Pt<sub>5</sub>PbGe (P4/mmm, tetragonal)
functional: LDA
B<sub>0</sub>: 222 GPa

Fe4Pt3Ni (Pmmm)
functional: EAM (force field)
B<sub>0</sub>: 184 GPa

Zr3GeN (Cmcm)
functional: HSE
B<sub>0</sub>: 171 GPa

MgZrAu (P-62m, hexagonal)
functional: GGA-PBEsol
B<sub>0</sub>: 111 GPa

Cd<sub>2</sub>Sn<sub>3</sub>O<sub>8</sub> (C2/m, monoclinic)
functional: r²SCAN
B<sub>0</sub>: 118 GPa

Zr6CSb (R-3)
functional: HISS
B<sub>0</sub>: 123 GPa

NiAlPb (F-43m)
functional: WC
B<sub>0</sub>: 94 GPa

HfZr<sub>2</sub>S<sub>2</sub>Se<sub>4</sub> (P3m1, trigonal)
functional: rev-vdW-DF2
B<sub>0</sub>: 35 GPa

lithium hexafluorostannate (P-31m, trigonal), fixed Li<sub>2</sub>PbF<sub>6</sub> cell
functional: SevenNet-0 (machine-learned potential)
B<sub>0</sub>: 41 GPa

BaCu<sub>3</sub>Si (P4/nmm, tetragonal)
functional: GGA-PBEsol
B<sub>0</sub>: 75 GPa

Pt<sub>6</sub>PbAl (P4/mmm, tetragonal)
functional: r²SCAN
B<sub>0</sub>: 211 GPa

W<sub>2</sub>RuPt<sub>9</sub> (P4/mmm, tetragonal)
functional: HSE
B<sub>0</sub>: 290 GPa

In<sub>3</sub>Au<sub>2</sub>Co<sub>2</sub>Sb<sub>3</sub> (P3m1, trigonal)
functional: GGA-PBEsol
B<sub>0</sub>: 95 GPa

Ti<sub>3</sub>RuPt<sub>2</sub>Si<sub>3</sub> (P3m1, trigonal)
functional: MACE-MPA-0 (machine-learned potential)
B<sub>0</sub>: 135 GPa

Ba<sub>3</sub>Sc<sub>2</sub>ZrO<sub>9</sub> (P-3m1, trigonal)
functional: MACE-MPA-0 (machine-learned potential)
B<sub>0</sub>: 122 GPa

CeBiTe (P4/nmm, tetragonal)
functional: PET-OMat-S (machine-learned potential)
B<sub>0</sub>: 52 GPa

Pb3CdSeTe3 (Cm)
functional: PET-OMat-S (machine-learned potential)
B<sub>0</sub>: 32 GPa

Mg<sub>2</sub>AuAlTe<sub>4</sub> (I-42m, tetragonal), fixed Mg<sub>2</sub>AgAlTe<sub>4</sub> cell
functional: r²SCAN
B<sub>0</sub>: 43 GPa

CaPb<sub>3</sub> (Pm-3m, cubic)
functional: GGA-PBEsol
B<sub>0</sub>: 44 GPa

RuAl<sub>2</sub>B<sub>2</sub> (P4/mbm, tetragonal)
functional: HSE
B<sub>0</sub>: 228 GPa

Bi<sub>4</sub>GeSe<sub>3</sub> (P2/c, monoclinic)
functional: SevenNet-0 (machine-learned potential)
remark: doubtful: it relaxed to a cell whose proportions differ from the given one's by over 8%
B<sub>0</sub>: 51 GPa

rhodium aluminide (P2<sub>1</sub>3, cubic), fixed PdAl cell
functional: r²SCAN
B<sub>0</sub>: 156 GPa

Sr<sub>2</sub>MgTe<sub>3</sub> (P-3m1, trigonal)
functional: HSE
B<sub>0</sub>: 39 GPa

cubic perovskite BaMoO<sub>3</sub> (Pm-3m, cubic)
functional: GGA-PBEsol
B<sub>0</sub>: 195 GPa

Au3GaTe4 (I-42m)
functional: GGA-PBEsol
B<sub>0</sub>: 61 GPa

ordered MgS<sub>0.5</sub>Te<sub>0.5</sub> (Pmc2<sub>1</sub>, orthorhombic)
functional: PET-OMat-S (machine-learned potential)
B<sub>0</sub>: 43 GPa

AuCu4Ni2 (P-1)
functional: PET-OMat-S (machine-learned potential)
B<sub>0</sub>: 159 GPa

LiAuSe (Cmcm, orthorhombic)
functional: PET-MAD-S 1.6 (machine-learned potential)
B<sub>0</sub>: 25 GPa

ZrAu2Al (P63/mmc)
functional: MACE-MPA-0 (machine-learned potential)
B<sub>0</sub>: 134 GPa

ScGa2AlN4 (Pmm2)
functional: PET-OMat-S (machine-learned potential)
B<sub>0</sub>: 160 GPa

ordered Ca<sub>0.5</sub>Sr<sub>0.5</sub>InCl<sub>3</sub> (R3, rhombohedral)
functional: PET-OMAD-S (machine-learned potential)
B<sub>0</sub>: 20 GPa

AuCu<sub>4</sub>NiSn<sub>2</sub> (Amm2, orthorhombic)
functional: SevenNet-0 (machine-learned potential)
B<sub>0</sub>: 125 GPa